L12 MgAg3 (space group Pm-3m), (111) surface, 9.4 Å film by GGA-PBEsol (remark: doubtful) → density of states within about 0.2 eV of the Fermi energy 0.479 states/eV per atom
rock-salt strontium sulfide (1 1 0) surface (space group Fm-3m), d_slab = 12.9 Å by GGA-PBE → surface energy σ 0.81 J m⁻²
LiMgP (10-10) surface (space group P-62m), d_slab = 11.3 Å by LAK → computed Eg (direct) 1.297 eV
Co₆TiSi₂Ge₄ (space group P-6m2) by GGA-PBE → computed E_gap 0.00 eV
Ta₂LiS₄ (space group P-3m1), freestanding sheet, thickness 1 layer by PBE+D3(BJ) → cleavage energy 0.62 J m⁻²
pyrargyrite silver thioantimonite, neutral Ag-on-Sb antisite (Ag_Sb), 28-atom host supercell by GGA-PBEsol → mean outward displacement of first-shell atoms from the defect site -0.018 Å, largest atomic shift in the host crystal 0.287 Å
Ga₄In₂AsN₅ (space group Cm) by PET-OMat-S (machine-learned potential) → VRH shear modulus G 60.13 GPa, Hill Young's modulus EH 154.0 GPa, highest Γ-point phonon frequency of the simulation cell 634.5 cm⁻¹, mixing enthalpy with respect to Cmc21 InGa₂N₃ and Cmc21 InGa₂As₃ 139.0 meV per atom, Hill-averaged Poisson ratio 0.280, Vickers hardness (empirical model) 9.080 GPa
Ga2AlP3 (space group Imm2) by PBE+D3(BJ) → computed E_gap 1.68 eV
GaN, (110) film, about 10 Å thick, with In for the outermost Ga by LDA → electron affinity 4.88 eV
Nb2Br5Cl3 (space group Cm) by PBE+D3(BJ) (remark: doubtful) → mean clamped-ion dielectric constant 5.246
Ge₃Si₃N₈ (space group R3) by HSE06@PBE → computed max. energy gap near EF 4.612 eV, computed energy gap between occupied and unoccupied states 4.612 eV
Cu₂NF (space group P-4m2), neutral vacancy on the Cu sublattice (V_Cu), 32-atom host supercell by GGA-PBE → mean outward displacement of first-shell atoms from the defect site 0.068 Å, largest atomic shift in the host crystal 0.293 Å
gallium tantalate (0 1 0) surface (space group Pmc2₁), d_slab = 15.0 Å by GGA-PBE → average nearest-neighbour interatomic distance 1.954 Å, height difference between the highest and lowest nuclei in the film 14.25 Å, minimum atomic pair distance r_min 1.934 Å
MgCdCl₄ (space group C2/m) by PBE+D3(BJ) → hole effective mass mh* harmonically averaged over directions 1.507 m_0
diamond-cubic Ge (space group Fd-3m) by TPSS → computed E_gap 0.00 eV
MoTiN (1 0 0) surface (space group I-4m2), d_slab = 6.4 Å by LDA → density of states within about 0.2 eV of the Fermi energy 0.897 states/eV per atom